{"formula": "gaseous ZrF4(py)", "case": "name: tetrafluoro(pyridine)zirconium", "xc": "G0W0@ωB97X-D3(BJ)//ωB97X-D3(BJ)", "remark": "not checked against measurements", "IE of occupied level 13, numbered from the top with degenerate levels merged [eV]": 16.0, "IE of occupied level 14, numbered from the top with degenerate levels merged [eV]": 17.1, "IE of occupied level 15, numbered from the top with degenerate levels merged [eV]": 17.3, "IE of occupied level 16, numbered from the top with degenerate levels merged [eV]": 18.9, "IE of occupied level 17, numbered from the top with degenerate levels merged [eV]": 21.6, "IE of occupied level 18, numbered from the top with degenerate levels merged [eV]": 25.3}
{"formula": "gaseous Mo(EtCp)2H", "case": "name: bis(ethylcyclopentadienyl)hydridomolybdenum", "xc": "G0W0@ωB97X-D3(BJ)//ωB97X-D3(BJ)", "remark": "not checked against measurements", "IE of occupied level 13, numbered from the top with degenerate levels merged [eV]": 13.6, "IE of occupied level 14, numbered from the top with degenerate levels merged [eV]": 13.7, "IE of occupied level 15, numbered from the top with degenerate levels merged [eV]": 14.4, "IE of occupied level 16, numbered from the top with degenerate levels merged [eV]": 15.3, "IE of occupied level 17, numbered from the top with degenerate levels merged [eV]": 16.6, "IE of occupied level 18, numbered from the top with degenerate levels merged [eV]": 17.4}
{"formula": "gaseous Ti(MeCp)H3", "case": "name: trihydrido(methylcyclopentadienyl)titanium", "xc": "G0W0@ωB97X-D3(BJ)//ωB97X-D3(BJ)", "remark": "not checked against measurements", "IE of occupied level 13, numbered from the top with degenerate levels merged [eV]": 18.6, "IE of occupied level 14, numbered from the top with degenerate levels merged [eV]": 21.9, "IE of occupied level 15, numbered from the top with degenerate levels merged [eV]": 23.0, "IE of occupied level 16, numbered from the top with degenerate levels merged [eV]": 24.4, "IE of occupied level 17, numbered from the top with degenerate levels merged [eV]": 27.6}
{"formula": "gaseous WO2(OMe)2", "case": "name: dimethoxodioxotungsten", "xc": "G0W0@ωB97X-D3(BJ)//ωB97X-D3(BJ)", "remark": "not checked against measurements", "IE of occupied level 13, numbered from the top with degenerate levels merged [eV]": 28.0, "IE of occupied level 14, numbered from the top with degenerate levels merged [eV]": 31.4}
{"formula": "gaseous RhH(PF3)3", "case": "name: hydridotris(trifluorophosphine)rhodium", "xc": "G0W0@ωB97X-D3(BJ)//ωB97X-D3(BJ)", "remark": "not checked against measurements", "IE of occupied level 13, numbered from the top with degenerate levels merged [eV]": 19.3, "IE of occupied level 14, numbered from the top with degenerate levels merged [eV]": 19.8, "IE of occupied level 15, numbered from the top with degenerate levels merged [eV]": 22.9, "IE of occupied level 16, numbered from the top with degenerate levels merged [eV]": 38.6, "IE of occupied level 17, numbered from the top with degenerate levels merged [eV]": 40.2}
{"formula": "gaseous HfCl2(OiPr)", "case": "name: dichloro(isopropoxo)hafnium", "xc": "G0W0@ωB97X-D3(BJ)//ωB97X-D3(BJ)", "remark": "not checked against measurements", "IE of occupied level 13, numbered from the top with degenerate levels merged [eV]": 19.9, "IE of occupied level 14, numbered from the top with degenerate levels merged [eV]": 23.0, "IE of occupied level 15, numbered from the top with degenerate levels merged [eV]": 24.3, "IE of occupied level 16, numbered from the top with degenerate levels merged [eV]": 24.9, "IE of occupied level 17, numbered from the top with degenerate levels merged [eV]": 30.7}
{"formula": "gaseous SiF2(NEtMe)", "case": "name: (ethylmethylamido)difluorosilicon", "xc": "G0W0@ωB97X-D3(BJ)//ωB97X-D3(BJ)", "remark": "not checked against measurements", "IE of occupied level 13, numbered from the top with degenerate levels merged [eV]": 16.4, "IE of occupied level 14, numbered from the top with degenerate levels merged [eV]": 16.5, "IE of occupied level 15, numbered from the top with degenerate levels merged [eV]": 17.1, "IE of occupied level 16, numbered from the top with degenerate levels merged [eV]": 17.4, "IE of occupied level 17, numbered from the top with degenerate levels merged [eV]": 17.4, "IE of occupied level 18, numbered from the top with degenerate levels merged [eV]": 18.8}
{"formula": "gaseous Co(O2CH)", "case": "name: (formato)cobalt", "xc": "G0W0@ωB97X-D3(BJ)//ωB97X-D3(BJ)", "remark": "not checked against measurements", "IE of occupied level 13, numbered from the top with degenerate levels merged [eV]": 14.8, "IE of occupied level 14, numbered from the top with degenerate levels merged [eV]": 15.6, "IE of occupied level 15, numbered from the top with degenerate levels merged [eV]": 16.4, "IE of occupied level 16, numbered from the top with degenerate levels merged [eV]": 19.7, "IE of occupied level 17, numbered from the top with degenerate levels merged [eV]": 29.9, "IE of occupied level 18, numbered from the top with degenerate levels merged [eV]": 32.9}
{"formula": "gaseous HfCl4(SMe2)", "case": "name: tetrachloro(dimethyl sulfide)hafnium", "xc": "G0W0@ωB97X-D3(BJ)//ωB97X-D3(BJ)", "remark": "not checked against measurements", "IE of occupied level 13, numbered from the top with degenerate levels merged [eV]": 20.7, "IE of occupied level 14, numbered from the top with degenerate levels merged [eV]": 23.8, "IE of occupied level 15, numbered from the top with degenerate levels merged [eV]": 24.2, "IE of occupied level 16, numbered from the top with degenerate levels merged [eV]": 24.6, "IE of occupied level 17, numbered from the top with degenerate levels merged [eV]": 26.2}
{"formula": "gaseous WCl4(OH)", "case": "name: tetrachloro(hydroxo)tungsten", "xc": "G0W0@ωB97X-D3(BJ)//ωB97X-D3(BJ)", "remark": "not checked against measurements", "IE of occupied level 13, numbered from the top with degenerate levels merged [eV]": 14.7, "IE of occupied level 14, numbered from the top with degenerate levels merged [eV]": 15.0, "IE of occupied level 15, numbered from the top with degenerate levels merged [eV]": 15.2, "IE of occupied level 16, numbered from the top with degenerate levels merged [eV]": 18.9, "IE of occupied level 17, numbered from the top with degenerate levels merged [eV]": 24.7, "IE of occupied level 18, numbered from the top with degenerate levels merged [eV]": 25.5}
{"formula": "gaseous Ir(acac)(CO)", "case": "name: (acetylacetonato)(carbonyl)iridium", "xc": "G0W0@ωB97X-D3(BJ)//ωB97X-D3(BJ)", "remark": "not checked against measurements", "IE of occupied level 13, numbered from the top with degenerate levels merged [eV]": 14.9, "IE of occupied level 14, numbered from the top with degenerate levels merged [eV]": 15.2, "IE of occupied level 15, numbered from the top with degenerate levels merged [eV]": 15.3, "IE of occupied level 16, numbered from the top with degenerate levels merged [eV]": 15.4, "IE of occupied level 17, numbered from the top with degenerate levels merged [eV]": 15.6, "IE of occupied level 18, numbered from the top with degenerate levels merged [eV]": 16.7}
{"formula": "gaseous MnI(CO)", "case": "name: carbonyliodomanganese", "xc": "G0W0@ωB97X-D3(BJ)//ωB97X-D3(BJ)", "remark": "not checked against measurements", "IE of occupied level 13, numbered from the top with degenerate levels merged [eV]": 15.9, "IE of occupied level 14, numbered from the top with degenerate levels merged [eV]": 16.0, "IE of occupied level 15, numbered from the top with degenerate levels merged [eV]": 16.3, "IE of occupied level 16, numbered from the top with degenerate levels merged [eV]": 19.4, "IE of occupied level 17, numbered from the top with degenerate levels merged [eV]": 20.2, "IE of occupied level 18, numbered from the top with degenerate levels merged [eV]": 35.0}
{"formula": "gaseous GaMe(nPr)", "case": "name: methyl(propyl)gallium", "xc": "G0W0@ωB97X-D3(BJ)//ωB97X-D3(BJ)", "remark": "not checked against measurements", "IE of occupied level 13, numbered from the top with degenerate levels merged [eV]": 21.8, "IE of occupied level 14, numbered from the top with degenerate levels merged [eV]": 21.8, "IE of occupied level 15, numbered from the top with degenerate levels merged [eV]": 25.2, "IE of occupied level 16, numbered from the top with degenerate levels merged [eV]": 25.3, "IE of occupied level 17, numbered from the top with degenerate levels merged [eV]": 25.6}
{"formula": "gaseous PdCp", "case": "name: (cyclopentadienyl)palladium", "xc": "G0W0@ωB97X-D3(BJ)//ωB97X-D3(BJ)", "remark": "not checked against measurements; a structure keeps a stray imaginary mode", "IE of occupied level 13, numbered from the top with degenerate levels merged [eV]": 13.1, "IE of occupied level 14, numbered from the top with degenerate levels merged [eV]": 13.4, "IE of occupied level 15, numbered from the top with degenerate levels merged [eV]": 13.7, "IE of occupied level 16, numbered from the top with degenerate levels merged [eV]": 17.3, "IE of occupied level 17, numbered from the top with degenerate levels merged [eV]": 17.7, "IE of occupied level 18, numbered from the top with degenerate levels merged [eV]": 22.2}
{"formula": "gaseous Co(MeCp)H", "case": "name: hydrido(methylcyclopentadienyl)cobalt", "xc": "G0W0@ωB97X-D3(BJ)//ωB97X-D3(BJ)", "remark": "not checked against measurements", "IE of occupied level 13, numbered from the top with degenerate levels merged [eV]": 12.7, "IE of occupied level 14, numbered from the top with degenerate levels merged [eV]": 12.9, "IE of occupied level 15, numbered from the top with degenerate levels merged [eV]": 13.0, "IE of occupied level 16, numbered from the top with degenerate levels merged [eV]": 13.3, "IE of occupied level 17, numbered from the top with degenerate levels merged [eV]": 13.4, "IE of occupied level 18, numbered from the top with degenerate levels merged [eV]": 13.6}
{"formula": "gaseous MoCl5(SMe2)", "case": "name: pentachloro(dimethyl sulfide)molybdenum", "xc": "G0W0@ωB97X-D3(BJ)//ωB97X-D3(BJ)", "remark": "not checked against measurements", "IE of occupied level 13, numbered from the top with degenerate levels merged [eV]": 13.9, "IE of occupied level 14, numbered from the top with degenerate levels merged [eV]": 14.0, "IE of occupied level 15, numbered from the top with degenerate levels merged [eV]": 14.4, "IE of occupied level 16, numbered from the top with degenerate levels merged [eV]": 15.3, "IE of occupied level 17, numbered from the top with degenerate levels merged [eV]": 15.7, "IE of occupied level 18, numbered from the top with degenerate levels merged [eV]": 16.4}